r²SCAN+U predicts that BaCu₁₄O₈ (#50) has a formation enthalpy of -0.8 eV per atom.